DFT results

compound, system, theory, remark, result
"freestanding HfO₂ membrane with (100) faces and 2 cation layers, derived from the monoclinic P21/c polymorph", clean slab, r2SCAN on r2SCAN+rVV10 geometries, not checked against measurements, surface energy σ (mean of both faces) 1.83 J/m2; energy measured from that of the bulk P21/c monoclinic structure 1551.3 meV per cation; size of the vacuum-level shift from one face to the other 0.00 eV
a free-standing (110) film of 6 cation layers cut from tetragonal (P42/nmc) Hf0.5Zr0.5O2, "indexed on a 3.6 × 3.6 × 5.2 Å cell, Hf and Zr in alternate planes, with 4 H2O taken up on each face per 26 Å² cell", r2SCAN+rVV10, this method missed its lab check, "surface energy σ (mean of both faces, relative to the crystal and free H2O at 0 K) -1.17 J/m2; [E(slab + n H₂O) − E(bare slab) − n E(H₂O)]/n -1.378 eV"
"freestanding ZrO₂ membrane with (1̄11) faces and 5 cation layers, derived from the monoclinic P21/c polymorph", clean slab, one-shot HSE06 on r2SCAN+rVV10 orbitals and geometries, not checked against measurements, surface energy σ (mean of both faces) 1.04 J/m2; energy measured from that of the bulk P21/c monoclinic structure 289.1 meV per cation